First-principles data

Ga2O3 in the amorphous phase, O atom (neighbours Ga at 1.88 Å (which has 4 O), Ga at 1.88 Å (4 O), Ga at 1.96 Å (5 O)), undefected host, quenched structure no. 2, broadening width 1 eV, energies corrected to reproduce the experimental peak in ZnO by LAK with a full core hole on r²SCAN geometries (remark: not checked against measurements; a learned potential made the glass) => O K-edge absorption cross section at the 1st of 2 peaks 1.31 Mb, O K-edge absorption cross section at the 2nd of 2 peaks 1.04 Mb
hydroxylated wurtzite ZnO(0001), with 5.6 bridging OH per nm², (dimethylamino)trimethylsilane adsorbed, 1.08 nm² cell, gas at 10 Pa by transition-state theory on optB88-vdW//r²SCAN+rVV10 (remark: not checked against measurements; includes a rearrangement of the surface; the polar slab has an unscreened field) => log10 θ_eq of the intact molecule at 250 °C, neglecting reactions -7.2
reaction Hdmpd* → dmpd* + H* on Ru(10-11), Hdmpd: 2,4-dimethyl-1,3-pentadiene, dmpd: 2,4-dimethylpentadienyl by RPBE//rev-vdW-DF2 => forward barrier E_a,fwd, referenced to the adsorbed reactant 0.47 eV, E_TS relative to the gas-phase reactant -0.32 eV
TeH⁻ formation by dissociative electron capture in gaseous TeH(vinyl) with loss of a C2H3 radical by B2GP-PLYP-D3(BJ)//ωB97X-D3(BJ) (remark: not checked against measurements) => thermochemical reaction threshold ΔE(0 K) 0.64 eV
dissociative (e,2e) reaction of gas-phase SnF(OH)2 leading to neutral Sn(OH)2 and the F⁺ ion by ωB97M-V//ωB97X-D3(BJ) (remark: not checked against measurements) => thermochemical reaction threshold ΔE(0 K) 20.31 eV
the Σ25 (430)[001] symmetric tilt grain boundary in diamond-cubic Ge by DFT-HSE06 (remark: from thin grains and few k-points, so it can be tenths of an eV off; may depend on the cell's size) => computed forbidden gap 0.32 eV, energy of the highest occupied state relative to the bulk valence-band top 0.09 eV, lowest unoccupied level relative to the bulk CBM -0.31 eV
zinc-blende-type Al0.75Sc0.25N alloyed with Hf, with cation-site fractions of 18.8% Hf and 6.25% compensating vacancies, fully relaxed, single Al24Sc12Hf9N48 SQS by r²SCAN+rVV10 (remark: the same calculation in HSE06 missed its lab check) => computed band gap (counting any defect levels) 1.89 eV
cubic BAs (space group F-43m), Ni on B's site by DFT-r2SCAN => unpaired-electron count n_unp at a net charge of +1 0.0, unpaired-electron count n_unp at a net charge of 0 1, unpaired-electron count n_unp at a net charge of -2 1, Ni local moment for q = 0 (PAW sphere) 0.52 Bohr magnetons, Ni local moment for q = -2 (PAW sphere) 0.49 Bohr magnetons
amorphous mixed oxide of indium, gallium and zinc in the atomic proportions 1:1:2, In atom (neighbours O at 2.13, 2.16, 2.18 and 2.24 Å; nearest metal Zn at 3.23 Å; 1.96 Å from the defect) with the most spin in its sphere at an O vacancy (charge +1; the missing O was bonded to 2 In and 2 Zn; nearest metals Zn at 1.9 Å, In at 2.0 Å, In at 2.5 Å, Zn at 3.0 Å and Ga at 3.4 Å) by HSE06 on r²SCAN geometries (remark: not checked against measurements; a learned potential made the glass; this method's Ga and In couplings were 30 to 70% too small in two measured radicals; the isotropic part lacks core polarization; this form is never the stable one in HSE06) => ¹¹⁵In isotropic hyperfine coupling constant 3277 MHz, smallest-magnitude eigenvalue of the In-115 hyperfine matrix 3191 MHz, intermediate-magnitude principal value of the ¹¹⁵In hyperfine tensor 3194 MHz, principal hyperfine parameter A_ii of ¹¹⁵In (largest in magnitude) 3446 MHz
clean NiAl(110), C atom (bonded to 2 H and 2 C) of intact adsorbed EtCOOH, adsorbed at an areal density of 1.08/nm² by r²SCAN on r²SCAN+rVV10 geometries => Bader atomic charge q(C) in the electronic ground state 0.10 e
zinc-blende GeSi, cobalt replacing silicon (Co_Si), optimal growth conditions for doping, Co at -1.23 eV and Si at 0 eV on a chemical-potential scale where the pure elements are 0 by r²SCAN with HSE06 band edges (remark: not checked against measurements) => defect formation energy ΔH_D,q (q = +1, E_F = E_V) 3.01 eV, defect formation energy ΔH_D,q (q = 0, E_F = E_V) 3.03 eV, defect formation energy ΔH_D,q (q = -1, E_F = E_V) 3.54 eV, defect formation energy ΔH_D,q (q = -3, E_F = E_V) 6.29 eV, E_form (E_F at midgap) 3.00 eV
InGaZnO4 in the amorphous phase, H atom (neighbours In at 1.83 Å (which has 5 O), Zn at 2.02 Å (4 O), In at 2.17 Å (4 O); nearest O at 2.31 and 2.62 Å) at interstitial H (charge -1; as H on metal; nearest metals In at 1.8 Å, Zn at 2.0 Å, In at 2.2 Å, In at 2.7 Å and Zn at 2.8 Å) by LAK on r²SCAN geometries (remark: such values missed their lab check, which had only other elements; a learned potential made the glass; usually not the lowest form at this charge) => electric quadrupole coupling constant C_Q of the ²H nucleus 0.052 MHz, EFG asymmetry parameter η 0.28